Calculated properties

We ran r²SCAN on a single O₂ molecule in an interstitial position in amorphous InGaZnO₄ cooled from the melt at 270 K/ps (at a site beside a void where it rests at charge 0 as a triplet O2 molecule, with O bonded to no metal, and O bonded to no metal) (remark: a learned potential made the glass; not checked against measurements, and a related check on crystals missed; one site in one model) and found that its (0/−2) CTL below the CBM is 0.46 eV, its (0/−1) CTL below the CBM is 0.75 eV and its (−1/−2) CTL below the CBM is 0.18 eV.